DFT results

[GGA-PBEsol] Bi₂STeI₂, substitutional bromine impurity at the iodine site (site 2 of 2) in a sheet, on 1 of 12 sublattice sites: substitution energy = -0.25 eV
[GGA-PBEsol] Ag₂CuSbS₄ (I4̄2m), substitutional iodine impurity at the sulfur site, on 1 of 16 sublattice sites: substitution energy = 0.04 eV
[r2SCAN+D3(BJ)-ATM] Rb₂N₃I (P4/mbm), substitutional arsenic impurity at the nitrogen site (5-fold site), on 1 of 12 sublattice sites: substitution energy = 1.26 eV
[GAM] fluorite-type PtAl2 (Fm-3m), Fe substituting for Pt, 1 in 16: substitution energy = 2.29 eV
[r²SCAN] Mg₄YCu (Cmmm), substitutional lead impurity at the magnesium site (site 2 of 6), on 1 of 32 sublattice sites: substitution energy = -0.74 eV
[PET-OMat-S (machine-learned potential)] Rb₆HgS₄ (P6₃mc), substitutional nitrogen impurity at the sulfur site (8-fold site), on 1 of 16 sublattice sites: substitution energy = 4.67 eV
[GGA-PBEsol] MgLaSn2 (I-42m), Sr substituting for La (12-fold site), 1 in 8: substitution energy = 0.73 eV
[r2SCAN+SOC] Ba₂PtCu (R3m), substitutional potassium impurity at the barium site (site 1 of 2), on 1 of 14 sublattice sites (remark: doubtful: it includes the strain energy of another functional's geometry): substitution energy = 0.89 eV
[r²SCAN] SrSb₂ (P2₁/m), substitutional zirconium impurity at the strontium site, on 1 of 8 sublattice sites (remark: doubtful: it includes the strain energy of another functional's geometry): substitution energy = 1.82 eV
[GGA-PBEsol] Y₂Pd₄ZnSi₃ (P4̄m2), substitutional gold impurity at the zinc site, on 1 of 4 sublattice sites: substitution energy = 0.74 eV
[r²SCAN] Ti₆GaC (R3̄), substitutional phosphorus impurity at the carbon site, on 1 of 4 sublattice sites: substitution energy = 1.05 eV
[r2SCAN+D3(BJ)+SOC] Ba₄La₃YTe₈ (R3̄m), substitutional strontium impurity at the barium site (site 1 of 2), on 1 of 8 sublattice sites (remark: doubtful: it includes the strain energy of another functional's geometry): substitution energy = 0.41 eV